RPBE gives SmPt2B2C in I4/mmm, tetragonal (compare: mixture) (remark: 4f levels left out) a RPBE band gap of 0.00 eV.

RPBE gives InTiAsO6 in P312, trigonal (compare: mixture) a RPBE band gap of 1.80 eV.